Calculated properties

Na$_2$SiO$_3$ in Cmc2$_1$ by DFT (r2SCAN) → rigidity modulus 37.5 GPa, Young's modulus 95 GPa